First-principles data

SnB2O4 (space group Pbcn, #60) by r2SCAN meta-GGA -> E_form -2.19 eV atom⁻¹